A Zn atom (with a share of the trapped electrons; neighbours O at 1.95, 2.01 and 2.05 Å; nearest metal In at 2.64 Å; 5.38 Å from the defect) at interstitial H (charge -1; as a hydroxyl; nearest metals Ga at 2.5 Å, In at 2.8 Å, Zn at 3.1 Å, Ga at 3.2 Å and Zn at 5.4 Å) in reduced-density amorphous InGaZnO4 (ρ = 5.24 g cm⁻³) was studied in r2SCAN meta-GGA (remark: not checked against measurements; a learned potential made the glass; it may ionize in a larger cell; metals trap two of the electrons, and in HSE06 such forms are almost never as stable as charge +1; includes a lasting rearrangement of the glass; without the cell's charged background, about 0.2 eV higher per unit of positive charge; with the core hole its sign may differ), where its initial-state Zn 1s core-level binding energy shift relative to the Zn average in the defect-free film equals 0.41 eV and its change in the atom's initial-state Zn 1s binding energy on introducing the defect equals 0.22 eV.